According to HSE06, the Zr(Al)–La(Al) pair in α-Al₂O₃ [R-3c, #167] (ground-state configuration in each charge state) (remark: not checked against measurements) has a trap level E_t − E_v (+1/0) of 6.15 eV, a rate of change with pressure of E_T − E_V for the (+1/0) level of 12 meV/GPa and a pressure coefficient of E_C − ε(+1/0) of 39 meV/GPa.

According to DD-RSH-CAM, Rh(Ga) in ordered Ga₀.₅Al₀.₅Sb [P-4m2, #115] (ordered alloy) (remark: spin-orbit coupling matters here, and is left out; less sure for a partly filled d or f shell; a lower state may be missing; a charge may not be stable) has a trap level E_t − E_v (+1/0) of 0.23 eV, a trap depth E_c − E_t (+1/0) of 0.93 eV, a trap level E_t − E_v (0/−1) of 0.45 eV and a trap depth E_c − E_t (0/−1) of 0.71 eV.

According to HSE06, the Ta(Hf)–N(O) pair in m-HfO₂ (O site type: 4 × Hf at mean 2.20 Å, spin polarization 1 μB at q = -1 and 2 μB at q = -2) (remark: the pair isn't bound at some charges) has a trap level E_t − E_v (−1/−2) of 5.54 eV and a trap depth E_c − E_t (−1/−2) of 0.18 eV.

At the r2SCAN level, the S(Si)–Ga(Si) pair in Si (total spin moment of 0 μB in the +1 charge state and 1 μB in the 0 charge state) (remark: this method missed its lab check) shows a trap level E_t − E_v (+1/0) of 0.63 eV and a trap depth E_c − E_t (+1/0) of 0.14 eV.

According to HSE06, Ru(Zn) in OZn (overall spin moment 0 μB when the defect charge is +2, 1 μB when it is +1, metastable arrangement when it is +1) has a trap level E_t − E_v (+2/+1) of 1.82 eV and a trap depth E_c − E_t (+2/+1) of 0.72 eV.

According to DD-r2SCAN, Mg(Si) in 3C-CSi [F-43m, #216] (total spin moment of 2 μB in the 0 charge state and 1 μB in the -1 charge state) has a trap level E_t − E_v (0/−1) of 0.96 eV and a trap depth E_c − E_t (0/−1) of 1.65 eV.

According to HSE06, Co on In's site in bixbyite In2O3 [Ia-3] (on the In site with 6 O neighbours at a mean 2.18 Å, net spin 4 μB at charge 0 and 3 μB at charge -1) has a trap level E_t − E_v (0/−1) of 2.05 eV and a trap depth E_c − E_t (0/−1) of 0.55 eV.

At the HSE06 level, interstitial Au in cubic SrTiO3 [Pm-3m] (remark: a lower state may be missing; spin-orbit coupling matters here, and is left out; less sure for a partly filled d or f shell; the host's gap is unsure; this method missed its lab check) shows a trap level E_t − E_v (+3/+1) of 2.12 eV and a trap depth E_c − E_t (+3/+1) of 1.21 eV.

At the r2SCAN with HSE06 band edges level, Tiᵢ in O₄SiZr [I4₁/amd, #141] (remark: a lower state may be missing; less sure for a partly filled d or f shell; an unsure finite-size correction; the host's gap may be too narrow) shows a trap level E_t − E_v (+4/+3) of 2.15 eV, a trap depth E_c − E_t (+4/+3) of 4.30 eV, a trap level E_t − E_v (+3/+2) of 3.27 eV and a trap depth E_c − E_t (+3/+2) of 3.18 eV.

At the G₀W₀@r2SCAN + r2SCAN+rVV10 relaxation energies level, Pd(Al) in ordered AlSb₀.₅As₀.₅ [P-4m2, #115] (ordered alloy) (remark: spin-orbit coupling matters here, and is left out; less sure for a partly filled d or f shell; not converged with the cell's size; not checked against measurements) shows a trap level E_t − E_v (+1/0) of 0.39 eV and a trap level E_t − E_v (0/−1) of 0.94 eV.

According to DD-RSH-CAM + a hydrogenic model with r2SCAN's band mass, Kᵢ in GaSb (remark: an unsure finite-size correction; a lower state may be missing; spin-orbit coupling matters here, and is left out; this method missed its lab check) has a trap level E_t − E_v (+1/0) of 1.01 eV and a trap depth E_c − E_t (+1/0) of 0.00 eV.

According to r2SCAN, B on Be's site next to F on O's site in wurtzite BeO [P63mc] (in its lowest form at each charge) (remark: not checked against measurements) has a trap level E_t − E_v (0/−1) of 6.77 eV, a rate of change with pressure of E_T − E_V for the (0/-1) level of 34 meV/GPa and a pressure coefficient of E_C − ε(0/-1) of 16 meV/GPa.